First-principles data

When YSc2InN in P4/mmm is calculated with PBEsol, the mean density of states in a window of roughly ±0.4 eV centred on E_F is 0.470 states/eV per atom.

When the point defect Ca_As^{0} (9-fold site) in CaMn6As4 in P-6m2 (33-atom cell) is calculated with LDA (remark: not the ground state), the mean density of states in a window of roughly ±0.4 eV centred on E_F is 0.787 states/eV per atom and the DOS spin polarization near E_F is -24.12 %.

We ran HSE06 on LaIrZn in P-62m (remark: doubtful: it includes the strain energy of another functional's geometry) and found that its heat of formation is -0.68 eV per atom.

We ran PBEsol on the (0001) surface plane of Ag3Zn3In in P63/m (7.0 Å film) and found that its surface energy σ is 0.83 J/m^2.